First-principles data

tetragonal RhPd2Pt (space group P4/mmm) was studied in r2SCAN, where its mean Bader basin volume (Rh) equals 14.3 Å³, its mean Bader basin volume (Pd) equals 14.2 Å³ and its mean Bader basin volume (Pt) equals 16.6 Å³.
Within r2SCAN, monoclinic HfCuZn11 (space group C2/m) is found to have a mean Bader basin volume (Hf) of 16.3 Å³, a mean Bader basin volume (Cu) of 13.0 Å³ and a mean Bader basin volume (Zn) of 14.1 Å³.
Within r2SCAN, monoclinic V3Ni5Sb5 (space group C2) is found to have a mean Bader basin volume (V) of 11.0 Å³, a mean Bader basin volume (Ni) of 15.4 Å³ and a mean Bader basin volume (Sb) of 25.3 Å³.
monoclinic HgGa2Br8 (space group C2/c) was studied in r2SCAN+rVV10, where its mean Bader basin volume (Hg) equals 21.4 Å³, its mean Bader basin volume (Ga) equals 12.7 Å³ and its mean Bader basin volume (Br) equals 37.0 Å³.
Within r2SCAN, monoclinic Zr2Pd3Au2 (space group C2/m) is found to have a mean Bader basin volume (Zr) of 12.9 Å³, a mean Bader basin volume (Pd) of 17.4 Å³ and a mean Bader basin volume (Au) of 21.0 Å³.
Within r2SCAN, tetragonal HfTi2Pd9 (space group P4/mmm) is found to have a mean Bader basin volume (Hf) of 12.3 Å³, a mean Bader basin volume (Ti) of 9.7 Å³ and a mean Bader basin volume (Pd) of 16.6 Å³.
Within r2SCAN, orthorhombic Ba4PdGa3 (space group Pmm2) is found to have a mean Bader basin volume (Ba) of 33.4 Å³, a mean Bader basin volume (Pd) of 35.2 Å³ and a mean Bader basin volume (Ga) of 34.5 Å³.
rhombohedral TlIn2GaF6 (space group R-3) was studied in r2SCAN, where its mean Bader basin volume (Tl) equals 29.3 Å³, its mean Bader basin volume (In) equals 27.7 Å³, its mean Bader basin volume (Ga) equals 6.6 Å³ and its mean Bader basin volume (F) equals 14.5 Å³.
orthorhombic Nd6N3S4Br (space group Pnma) was studied in r2SCAN, where its mean Bader basin volume (Nd) equals 19.2 Å³, its mean Bader basin volume (N) equals 18.2 Å³, its mean Bader basin volume (S) equals 28.5 Å³ and its mean Bader basin volume (Br) equals 32.5 Å³.
hexagonal MnPtZn (space group P-62m) was studied in r2SCAN, where its mean Bader basin volume (Mn) equals 11.4 Å³, its mean Bader basin volume (Pt) equals 20.5 Å³ and its mean Bader basin volume (Zn) equals 12.4 Å³.
MgV2O2(PO4)2 (space group P1) was studied in r2SCAN+U, where its mean Bader basin volume (Mg) equals 5.0 Å³, its mean Bader basin volume (V) equals 6.9 Å³, its mean Bader basin volume (P) equals 2.8 Å³ and its mean Bader basin volume (O) equals 14.6 Å³.
trigonal Y2PI2 (space group P-3m1) was studied in r2SCAN+rVV10, where its mean Bader basin volume (Y) equals 15.9 Å³, its mean Bader basin volume (P) equals 31.6 Å³ and its mean Bader basin volume (I) equals 44.6 Å³.
monoclinic Ag2Au5Zn3 (space group C2/c) was studied in r2SCAN, where its mean Bader basin volume (Ag) equals 16.7 Å³, its mean Bader basin volume (Au) equals 19.4 Å³ and its mean Bader basin volume (Zn) equals 11.9 Å³.
Within r2SCAN, monoclinic CaAc2IrO6 (space group P21/c) is found to have a mean Bader basin volume (Ca) of 10.5 Å³, a mean Bader basin volume (Ac) of 21.2 Å³, a mean Bader basin volume (Ir) of 12.1 Å³ and a mean Bader basin volume (O) of 13.1 Å³.
Within r2SCAN, AcNiSi3 (space group I4mm) is found to have a mean Bader basin volume (Ac) of 22.4 Å³, a mean Bader basin volume (Ni) of 15.0 Å³ and a mean Bader basin volume (Si) of 17.5 Å³.
Within r2SCAN+U+rVV10, MgMn5I12 (space group C2/m) is found to have a mean Bader basin volume (Mg) of 6.5 Å³, a mean Bader basin volume (Mn) of 13.6 Å³ and a mean Bader basin volume (I) of 44.8 Å³.
monoclinic K2Sc2ZrS6 (space group C2/m) was studied in r2SCAN+rVV10, where its mean Bader basin volume (K) equals 21.2 Å³, its mean Bader basin volume (Sc) equals 10.1 Å³, its mean Bader basin volume (Zr) equals 12.3 Å³ and its mean Bader basin volume (S) equals 31.3 Å³.
tetragonal Cs3Ag2ZnF9 (space group P4/mmm) was studied in r2SCAN, where its mean Bader basin volume (Cs) equals 29.7 Å³, its mean Bader basin volume (Ag) equals 14.5 Å³, its mean Bader basin volume (Zn) equals 9.1 Å³ and its mean Bader basin volume (F) equals 13.5 Å³.
monoclinic Cs3ScS3 (space group C2/m) was studied in r2SCAN+rVV10, where its mean Bader basin volume (Cs) equals 40.2 Å³, its mean Bader basin volume (Sc) equals 11.7 Å³ and its mean Bader basin volume (S) equals 41.0 Å³.
Cs2Zn2Si8O19 (space group C2) was studied in r2SCAN, where its mean Bader basin volume (Cs) equals 31.6 Å³, its mean Bader basin volume (Zn) equals 10.8 Å³, its mean Bader basin volume (Si) equals 2.7 Å³ and its mean Bader basin volume (O) equals 17.3 Å³.
Within r2SCAN+rVV10, monoclinic RbMgScSe3 (space group P21/m) is found to have a mean Bader basin volume (Rb) of 28.5 Å³, a mean Bader basin volume (Mg) of 6.1 Å³, a mean Bader basin volume (Sc) of 11.2 Å³ and a mean Bader basin volume (Se) of 39.8 Å³.
monoclinic PdGa2Br8 (space group C2/m) was studied in r2SCAN+rVV10, where its mean Bader basin volume (Pd) equals 18.8 Å³, its mean Bader basin volume (Ga) equals 12.8 Å³ and its mean Bader basin volume (Br) equals 36.8 Å³.
Within r2SCAN, cubic LiCaIrH6 (space group F-43m) is found to have a mean Bader basin volume (Li) of 4.0 Å³, a mean Bader basin volume (Ca) of 12.6 Å³, a mean Bader basin volume (Ir) of 20.4 Å³ and a mean Bader basin volume (H) of 8.1 Å³.
monoclinic Li4RuO5 (space group C2/c) was studied in r2SCAN, where its mean Bader basin volume (Li) equals 2.9 Å³, its mean Bader basin volume (Ru) equals 10.9 Å³ and its mean Bader basin volume (O) equals 15.6 Å³.